DFT results

Q: What does r2SCAN give for PdPt₈ [I4/mmm, no. 139]?
A: The bulk modulus B0 is 253 GPa.